First-principles data

We ran r²SCAN on ZrO2 (P21/c) (baddeleyite, a < b < c, β = 99°, uniaxial tensile stress along [001]) and found that its smallest Christoffel matrix eigenvalue ρv² over all directions at 7.5% tensile strain is 22.7 GPa.
When SnBaO3 (Pm-3m) (cubic perovskite, uniaxial tension along [100], lateral stresses relaxed) is calculated with r²SCAN, the smallest Christoffel matrix eigenvalue ρv² over all directions at 5% tensile strain is 78.3 GPa.